DFT results

We ran r2SCAN meta-GGA on tetragonal BaMoO$_{4}$ and found that its energy gain on self-trapping of an excess electron is 0.87 eV, its self-trapped electron level depth is 2.00 eV and its depth of the small electron polaron state localised on molybdenum is 2.00 eV. When LiTiO(PO4) (P21/c) is calculated with r2SCAN meta-GGA, the energy gain on self-trapping of an excess electron is 0.79 eV, the self-trapped electron level depth is 1.76 eV and the depth of the small electron polaron state localised on titanium is 1.76 eV. We ran r2SCAN meta-GGA on LaBi$_{2}$O$_{4}$I (P4/mmm, #123) (remark: no self-trapped carrier was found) and found that its energy gain on self-trapping of an excess electron is 0.00 eV. We ran r2SCAN meta-GGA on Ba$_{3}$Ta$_{2}$O$_{8}$ (R$\bar{3}$m, #166) and found that its energy gain on self-trapping of an excess electron is 0.85 eV, its self-trapped electron level depth is 2.76 eV and its depth of the small electron polaron state localised on tantalum is 2.76 eV. When K3GaV2O8 (P-3m1) is calculated with r2SCAN meta-GGA, the energy gain on self-trapping of an excess electron is 0.83 eV and the self-trapped electron level depth is 1.92 eV. We ran r2SCAN meta-GGA on RbNb(BO$_{3}$)$_{2}$ (R$\bar{3}$m, #166) and found that its energy gain on self-trapping of an excess electron is 0.23 eV, its self-trapped electron level depth is 0.95 eV and its depth of the small electron polaron state localised on niobium is 0.95 eV. We ran r2SCAN meta-GGA on Li$_{4}$MoO$_{5}$ (C2/c, #15) and found that its energy gain on self-trapping of an excess electron is 0.77 eV, its self-trapped electron level depth is 1.80 eV and its depth of the small electron polaron state localised on molybdenum is 1.80 eV.